Calculated properties

1. tetragonal Nb$_{2}$Ti$_{2}$CN$_{3}$ [I4/mmm, No. 139]: PBE (remark: doubtful: it includes the strain energy of another functional's geometry) energy of mixing from NbTiN2 and NbTiC2 in the P4/mmm structure -10.82 meV/atom